Calculated properties

H interstitial near the interface of SiO2 and Si0.5Ge0.5(001) strained to Si, 5.6 Å into the amorphous SiO2 from interface 1, bonded to 1 O at charge +1, bonded to 1 Si at charge -1 / r2SCAN (remark: one site in one model; one charge is only metastable; the same calculation in HSE06 missed its lab check) / thermodynamic charge-state transition energy (+1/0) from the valence band top of Si0.5Ge0.5 0.72 eV
Si vacancy near the interface of pseudomorphic Si0.5Ge0.5 on Si(001), 0.7 Å into the Si from interface 1, at a site bonded to 1 Ge + 3 Si / HISS (remark: one site in one model; one charge is only metastable; the same calculation in HSE06 missed its lab check) / thermodynamic charge-state transition energy (+2/+1) from the valence band top of Si0.5Ge0.5 -0.35 eV